N substituting for O at the 180° domain wall on (100) in ferroelectric orthorhombic (Pca2_1) Hf0.5Zr0.5O2, charge state -1, 3-fold O site, defect position (0.25, 0.75, 0.25) in the cell of the nonpolar parent phase, alternating cation layers along c, tetragonal pattern and polar-layer registry preserved, 1 defect/51 Å² of wall | r2SCAN+rVV10 | shortest bond length of N at its most favourable position at the domain wall 2.00 angstrom | q_Bader(N) at the most stable domain-wall site -1.66 e | shortest bond length of N in the energetically favoured domain 2.00 angstrom | net Bader charge of N in the lower-energy domain -1.66 e
N in place of O at the 180° domain wall on (010) in polar orthorhombic (Pca21) HfO2, with the tetragonal pattern reversed and the polar layers in register, which is locally Pbca, charge -1, defect at (0.25, 0.75, 0.25) of the non-polar parent's cell, 3-fold O site, one defect per 53 Å² of wall | r2SCAN+rVV10 | shortest bond length of N at its most favourable position at the domain wall 2.00 angstrom | q_Bader(N) at the most stable domain-wall site -1.71 e | shortest bond length of N in the energetically favoured domain 1.99 angstrom | net Bader charge of N in the lower-energy domain -1.70 e